Computed values

Q: What does HSE06 at r²SCAN's lattice give for N_i in monoclinic InGaZnO4 (indium gallium zinc oxide) (P2/m, no. 10) (Ga and Zn ordered in rows, charge +3, C1 symmetry) (remark: further local modes may be missing)?
A: The mean distance from N to 2 O neighbours (for the defect's N) is 1.243 Å.

Task: estimate the r²SCAN result for the Ge_Zr–N_O pair in monoclinic zirconium(IV) oxide (charge +3, at a 3-fold site of O, C1 symmetry).
Answer: mean distance from N to 2 O neighbours (for the defect's N) 1.423 Å and net spin moment 0 μB